DFT results

Task: estimate the r2SCAN result for LaPt2Zn2 (space group I4/mmm).
Answer: unit-cell edge length a 4.048 Å

Q: What does r2SCAN give for Ca substituting for V in D022 VAl3 (space group I4/mmm) (1 in 9)?
A: The unit-cell edge length a is 3.783 Å, the unit-cell parameter c is 8.358 Å, the mean dopant-site bond length (CN = 12) is 2.858 Å and the relative variation of the volume per atom is 3.510 %.